Calculations on an isolated Mg⁰–I⁰ atom pair (lowest electronic state found, head-on collision, vs. center-of-mass energy) with scalar-relativistic MP2 (remark: not checked against measurements) yield a distance of closest approach (at 1 eV) of 1.939 Å, a distance of closest approach (at 3 eV) of 1.838 Å, a distance of closest approach (at 10 eV) of 1.628 Å, a distance of closest approach (at 30 eV) of 1.351 Å, a distance of closest approach (at 100 eV) of 1.027 Å and a distance of closest approach (at 300 eV) of 0.783 Å.
Calculations on an isolated Ar⁰–Br⁰ atom pair (lowest electronic state found, head-on collision, vs. center-of-mass energy) with scalar-relativistic MP2 (remark: not checked against measurements) yield a distance of closest approach (at 1 eV) of 2.334 Å, a distance of closest approach (at 3 eV) of 2.037 Å, a distance of closest approach (at 10 eV) of 1.691 Å, a distance of closest approach (at 30 eV) of 1.361 Å, a distance of closest approach (at 100 eV) of 1.054 Å and a distance of closest approach (at 300 eV) of 0.780 Å.
With scalar-relativistic Hartree-Fock, we obtain for an isolated C⁰–Ni⁰ atom pair (lowest electronic state found, head-on collision, vs. center-of-mass energy) (remark: not checked against measurements) a distance of closest approach (at 10 eV) of 1.161 Å, a distance of closest approach (at 30 eV) of 0.913 Å, a distance of closest approach (at 100 eV) of 0.695 Å, a distance of closest approach (at 300 eV) of 0.525 Å, a distance of closest approach (at 1000 eV) of 0.3421 Å and a distance of closest approach (at 3000 eV) of 0.2119 Å.
Calculations on a system of two uncharged Na atoms in free space (lowest electronic state found, head-on collision, vs. center-of-mass energy) with scalar-relativistic CCSD(T) (remark: not checked against measurements) yield a distance of closest approach (at 1000 eV) of 0.3276 Å and a distance of closest approach (at 3000 eV) of 0.1954 Å.
Calculations on an isolated pair of neutral Na and Pd atoms (lowest electronic state found, head-on collision, by centre-of-mass energy) with scalar-relativistic r2SCAN (remark: not checked against measurements) yield a distance of closest approach (at 1000 eV) of 0.498 Å and a distance of closest approach (at 3000 eV) of 0.3292 Å.
With scalar-relativistic MP2, we obtain for an isolated Na⁰–S⁰ atom pair (lowest electronic state found, head-on collision, vs. center-of-mass energy) (remark: not checked against measurements) a distance of closest approach (at 1000 eV) of 0.3727 Å and a distance of closest approach (at 3000 eV) of 0.2286 Å.
With scalar-relativistic CCSD(T), we obtain for an isolated Mg⁰–Co⁰ atom pair (lowest electronic state found, head-on collision, vs. center-of-mass energy) (remark: not checked against measurements) a distance of closest approach (at 1 eV) of 1.973 Å, a distance of closest approach (at 3 eV) of 1.734 Å, a distance of closest approach (at 100 eV) of 0.871 Å, a distance of closest approach (at 300 eV) of 0.643 Å, a distance of closest approach (at 1000 eV) of 0.430 Å and a distance of closest approach (at 3000 eV) of 0.2842 Å.
With scalar-relativistic LDA, we obtain for an isolated pair of neutral Kr and Pd atoms (lowest electronic state found, head-on collision, by centre-of-mass energy) (remark: not checked against measurements) a distance of closest approach (at 1000 eV) of 0.656 Å and a distance of closest approach (at 3000 eV) of 0.4676 Å.
Calculations on an isolated pair of neutral Zn and Mo atoms (lowest electronic state found, head-on collision, by centre-of-mass energy) with scalar-relativistic Hartree-Fock (remark: not checked against measurements) yield a distance of closest approach (at 1 eV) of 2.360 Å, a distance of closest approach (at 3 eV) of 2.051 Å, a distance of closest approach (at 10 eV) of 1.700 Å, a distance of closest approach (at 30 eV) of 1.392 Å, a distance of closest approach (at 100 eV) of 1.075 Å and a distance of closest approach (at 300 eV) of 0.826 Å.
With scalar-relativistic PBE0, we obtain for an isolated Si⁰–Sb⁰ atom pair (lowest electronic state found, head-on collision, vs. center-of-mass energy) (remark: not checked against measurements; the basis may hold a barely bound electron too tightly) a distance of closest approach (at 3000 eV) of 0.3732 Å.
Calculations on an isolated Ne⁰–Mn⁰ atom pair (lowest electronic state found, head-on collision, vs. center-of-mass energy) with scalar-relativistic CCSD(T) (remark: not checked against measurements) yield a distance of closest approach (at 1000 eV) of 0.4031 Å and a distance of closest approach (at 3000 eV) of 0.2541 Å.
Calculations on an isolated Br⁰–Ru⁰ atom pair (lowest electronic state found, head-on collision, vs. center-of-mass energy) with scalar-relativistic MP2 (remark: not checked against measurements) yield a distance of closest approach (at 1 eV) of 1.785 Å, a distance of closest approach (at 3 eV) of 1.716 Å, a distance of closest approach (at 10 eV) of 1.569 Å, a distance of closest approach (at 30 eV) of 1.368 Å, a distance of closest approach (at 100 eV) of 1.121 Å and a distance of closest approach (at 300 eV) of 0.889 Å.
With scalar-relativistic r2SCAN, we obtain for an isolated pair of neutral Cl and Ga atoms (lowest electronic state found, head-on collision, by centre-of-mass energy) (remark: not checked against measurements) a distance of closest approach (at 1000 eV) of 0.505 Å and a distance of closest approach (at 3000 eV) of 0.3345 Å.
With scalar-relativistic Hartree-Fock, we obtain for an isolated He⁰–Ge⁰ atom pair (lowest electronic state found, head-on collision, vs. center-of-mass energy) (remark: not checked against measurements) a distance of closest approach (at 1 eV) of 1.684 Å, a distance of closest approach (at 3 eV) of 1.356 Å, a distance of closest approach (at 10 eV) of 1.060 Å, a distance of closest approach (at 30 eV) of 0.825 Å, a distance of closest approach (at 100 eV) of 0.582 Å and a distance of closest approach (at 300 eV) of 0.381 Å.
Calculations on an isolated F⁰–Tc⁰ atom pair (lowest electronic state found, head-on collision, vs. center-of-mass energy) with scalar-relativistic r2SCAN (remark: not checked against measurements) yield a distance of closest approach (at 300 eV) of 0.657 Å, a distance of closest approach (at 1000 eV) of 0.4581 Å and a distance of closest approach (at 3000 eV) of 0.2995 Å.
With scalar-relativistic CCSD(T), we obtain for an isolated pair of neutral Pt and Bi atoms (lowest electronic state found, head-on collision, by centre-of-mass energy) (remark: not checked against measurements; lacks spin-orbit coupling, which matters here) a distance of closest approach (at 1 eV) of 1.978 Å, a distance of closest approach (at 3 eV) of 1.910 Å, a distance of closest approach (at 10 eV) of 1.769 Å, a distance of closest approach (at 30 eV) of 1.576 Å and a distance of closest approach (at 100 eV) of 1.318 Å.
With scalar-relativistic ωB97M-V, we obtain for an isolated Cu⁰–Cd⁰ atom pair (lowest electronic state found, head-on collision, vs. center-of-mass energy) (remark: not checked against measurements) a distance of closest approach (at 1 eV) of 2.002 Å, a distance of closest approach (at 3 eV) of 1.841 Å, a distance of closest approach (at 10 eV) of 1.608 Å, a distance of closest approach (at 30 eV) of 1.369 Å, a distance of closest approach (at 100 eV) of 1.101 Å and a distance of closest approach (at 300 eV) of 0.853 Å.
Calculations on an isolated pair of neutral Co and Zr atoms (lowest electronic state found, head-on collision, by centre-of-mass energy) with scalar-relativistic PBE0 (remark: not checked against measurements) yield a distance of closest approach (at 1 eV) of 1.589 Å, a distance of closest approach (at 3 eV) of 1.517 Å, a distance of closest approach (at 10 eV) of 1.381 Å, a distance of closest approach (at 30 eV) of 1.211 Å, a distance of closest approach (at 100 eV) of 0.993 Å and a distance of closest approach (at 300 eV) of 0.795 Å.
With scalar-relativistic ωB97M-V, we obtain for an isolated Mn⁰–Kr⁰ atom pair (lowest electronic state found, head-on collision, vs. center-of-mass energy) (remark: not checked against measurements) a distance of closest approach (at 1000 eV) of 0.569 Å and a distance of closest approach (at 3000 eV) of 0.3933 Å.
Calculations on an isolated Zn⁰–Ag⁰ atom pair (lowest electronic state found, head-on collision, vs. center-of-mass energy) with scalar-relativistic r2SCAN (remark: not checked against measurements) yield a distance of closest approach (at 1 eV) of 1.951 Å, a distance of closest approach (at 3 eV) of 1.807 Å, a distance of closest approach (at 10 eV) of 1.589 Å, a distance of closest approach (at 30 eV) of 1.360 Å, a distance of closest approach (at 100 eV) of 1.100 Å and a distance of closest approach (at 300 eV) of 0.855 Å.
Calculations on an isolated Cd⁰–W⁰ atom pair (lowest electronic state found, head-on collision, vs. center-of-mass energy) with scalar-relativistic PBE0 (remark: not checked against measurements) yield a distance of closest approach (at 300 eV) of 0.972 Å, a distance of closest approach (at 1000 eV) of 0.734 Å and a distance of closest approach (at 3000 eV) of 0.540 Å.
With scalar-relativistic CCSD(T), we obtain for an isolated C⁰–In⁰ atom pair (lowest electronic state found, head-on collision, vs. center-of-mass energy) (remark: not checked against measurements) a distance of closest approach (at 1000 eV) of 0.4217 Å and a distance of closest approach (at 3000 eV) of 0.2695 Å.
Calculations on an isolated pair of neutral O and Ge atoms (lowest electronic state found, head-on collision, by centre-of-mass energy) with scalar-relativistic ωB97M-V (remark: not checked against measurements) yield a distance of closest approach (at 1000 eV) of 0.3985 Å and a distance of closest approach (at 3000 eV) of 0.2549 Å.
With scalar-relativistic ωB97M-V, we obtain for an isolated pair of neutral Y and Pt atoms (lowest electronic state found, head-on collision, by centre-of-mass energy) (remark: not checked against measurements) a distance of closest approach (at 300 eV) of 0.953 Å, a distance of closest approach (at 1000 eV) of 0.716 Å and a distance of closest approach (at 3000 eV) of 0.524 Å.
With scalar-relativistic Hartree-Fock, we obtain for an isolated B⁰–Cr⁰ atom pair (lowest electronic state found, head-on collision, vs. center-of-mass energy) (remark: not checked against measurements) a distance of closest approach (at 3000 eV) of 0.1879 Å.
Calculations on an isolated F⁰–Lu⁰ atom pair (lowest electronic state found, head-on collision, vs. center-of-mass energy) with scalar-relativistic LDA (remark: not checked against measurements) yield a distance of closest approach (at 1000 eV) of 0.4874 Å and a distance of closest approach (at 3000 eV) of 0.3338 Å.
With scalar-relativistic CCSD(T), we obtain for an isolated Mo⁰–Lu⁰ atom pair (lowest electronic state found, head-on collision, vs. center-of-mass energy) (remark: not checked against measurements; less sure, as one determinant describes the pair poorly) a distance of closest approach (at 1 eV) of 1.878 Å and a distance of closest approach (at 3 eV) of 1.776 Å.
Calculations on an isolated pair of neutral Te and Re atoms (lowest electronic state found, head-on collision, by centre-of-mass energy) with scalar-relativistic LDA (remark: not checked against measurements; lacks spin-orbit coupling, which matters here) yield a distance of closest approach (at 1 eV) of 1.912 Å, a distance of closest approach (at 3 eV) of 1.852 Å, a distance of closest approach (at 10 eV) of 1.714 Å, a distance of closest approach (at 30 eV) of 1.522 Å, a distance of closest approach (at 100 eV) of 1.254 Å and a distance of closest approach (at 300 eV) of 1.001 Å.
With scalar-relativistic r2SCAN, we obtain for an isolated pair of neutral Mg and Ru atoms (lowest electronic state found, head-on collision, by centre-of-mass energy) (remark: not checked against measurements) a distance of closest approach (at 1000 eV) of 0.504 Å and a distance of closest approach (at 3000 eV) of 0.3346 Å.
Calculations on an isolated Mo⁰–Os⁰ atom pair (lowest electronic state found, head-on collision, vs. center-of-mass energy) with scalar-relativistic CCSD(T) (remark: not checked against measurements; lacks spin-orbit coupling, which matters here) yield a distance of closest approach (at 30 eV) of 1.370 Å.
With scalar-relativistic PBE0, we obtain for an isolated Mg⁰–Sb⁰ atom pair (lowest electronic state found, head-on collision, vs. center-of-mass energy) (remark: not checked against measurements) a distance of closest approach (at 1000 eV) of 0.527 Å.
Calculations on an isolated Ar⁰–Zn⁰ atom pair (lowest electronic state found, head-on collision, vs. center-of-mass energy) with scalar-relativistic CCSD(T) (remark: not checked against measurements) yield a distance of closest approach (at 1 eV) of 2.335 Å, a distance of closest approach (at 3 eV) of 1.925 Å, a distance of closest approach (at 10 eV) of 1.546 Å, a distance of closest approach (at 30 eV) of 1.253 Å, a distance of closest approach (at 100 eV) of 0.949 Å and a distance of closest approach (at 300 eV) of 0.711 Å.